{"formula": "Sc3InN4", "sg": "Pm-3m", "case": "at 15 GPa", "xc": "LDA", "lattice parameter a [Å]": 4.390, "theoretical density [g/cm3]": 6.000, "mean nearest-neighbour distance [Å]": 2.195, "minimum first-shell coordination distance d_min of N [Å]": 2.195, "maximum first-shell N–neighbour separation r_max [Å]": 2.195, "(V − V_0)/V_0 [%]": -5.846}
{"formula": "HfTiZr2O8", "sg": "P-42m", "case": "-3% uniaxial strain along [001]", "xc": "PET-OMAD-S (machine-learned potential)", "atomic volume [Å³/atom]": 10.5}
{"formula": "Cu2WS2Se2", "sg": "Fmm2, No. 42", "case": "at 2 GPa", "xc": "PBE+D3(BJ)", "atomic volume [Å³/atom]": 20.4}
{"formula": "β-zinc diphosphate", "case": "at 3 GPa", "xc": "r²SCAN", "m_e* [m_e]": 0.44}